We ran DFT (r2SCAN) on In1 Pd1 Tm1 (P-62m) and found that its ε′(633 nm) is -1.6 and its dielectric loss factor ε″ at 633 nm wavelength is 15.
We ran DFT (r2SCAN) on Nb1 Zn2 Zr3 (Cmmm) and found that its ε′(633 nm) is 3.9 and its dielectric loss factor ε″ at 633 nm wavelength is 22.